Simulation summary

When hexagonal CePt2Au3 [P6/mmm] is calculated with DFT-r2SCAN, the calculated band gap is 0.0 eV.

When orthorhombic TcFe4 [Fmmm] is calculated with DFT-r2SCAN, the largest atomic moment is 2.83 μB, the magnetisation is 0.00 T, the size of the spin polarisation at Fermi level is 0.00 % and the lead of parallel spins over the best other order is -10 meV per magnetic atom.